the gas-phase reaction GaCl2(hfac) → GaCl2 + hfac (hfac: hexafluoroacetylacetonato) was studied in PBE0-D3(BJ) (remark: not checked against measurements), where its bond dissociation energy at 298 K (as an enthalpy) equals 416.8 kJ/mol and its ΔS(298 K, 1 bar) for the reaction equals 218 J/(mol K).
Within r2SCAN+rVV10, a 5-atom Co cluster on bare GaN(10-10) (lowest form found, unreacted with the surface) (remark: this method missed its lab check; its magnetic state differs between methods) is found to have a cluster binding energy per atom vs. separated adatoms on the surface (positive = bound) of 0.74 eV, an energy to remove one atom from the cluster as an isolated adatom of 1.16 eV, an average energy per atom needed to remove all atoms of the cluster from the surface to vacuum as free atoms of 3.54 eV and a reaction energy for dissociation into adsorbed fragments of 3 and 2 atoms of 1.12 eV.
NiClBr⁻(g) → NiCl⁻(g) + Br(g) was studied in ωB97M-V//ωB97X-D3(BJ) (remark: not checked against measurements; a ground state's spin is unsure), where its ΔE_diss(0 K) equals 4.81 eV.
cubic Cu2HfIn (space group #225) ((001) top surface, current in that plane and perpendicular to [110], single crystal with fully diffuse surfaces) was studied in r2SCAN + a Boltzmann size-effect model (remark: not checked against measurements; its bulk resistivity comes from a calculation that missed its lab check), where its thin-film resistivity at 295 K and 5 nm thickness equals 21.6 uOhm cm, its thin-film resistivity at 295 K and 10 nm thickness equals 17.5 uOhm cm and its thin-film resistivity at 295 K and 20 nm thickness equals 15.1 uOhm cm.